Calculations on the (001) surface of TiGeO4 (P-421m) (5.9 Å film) with SevenNet-l3i5 (machine-learned potential) yield an E_surf of 0.77 J/m².
With LDA, we obtain for a sheet of In2SeS (Pm) (1 layer) (remark: doubtful: it includes the strain energy of another functional's geometry) an E_f of -0.50 eV per atom.
Calculations on a V(N)^{0} center (site 5 of 8) in Sn3ZrHf2N8 (No. 1) (28-atom cell) with r2SCAN yield a total magnetization of the cell of 1 μB and a largest atomic spin magnetic moment of 0.097 μB.
Calculations on the (100) face of Ni4CoSi10 (No. 12) (11.0 Å film) with PBE yield a DOS within ~0.2 eV of EF of 0.315 states/eV per atom.
Calculations on a Te(Cl) center (site 4 of 4) in ordered Hf0.5Zr0.5Cl4 (No. 1) (1 in 24) with PBE+D3(BJ) yield a computed largest eigenvalue gap in the neighborhood of the Fermi level of 1.504 eV and a computed HOMO-LUMO energy gap ΔEHL of 0.778 eV.
With PBE+D3(BJ), we obtain for a sheet of SnBeS2 (Cm) (3 layers) an average nearest-neighbor distance ⟨dNN⟩ of 2.207 Å, a separation of the outermost nuclei along the surface normal of 11.74 Å and a mean interlayer distance of 4.460 Å.
With MACE-MPA-0 (machine-learned potential), we obtain for the (100) face of GaMoAs (No. 107) (8.2 Å film) an E_surf of 1.46 J/m².
Calculations on In2Sc2YN5 (No. 12) with PBE yield a shortest nearest-neighbor distance of 2.230 Å.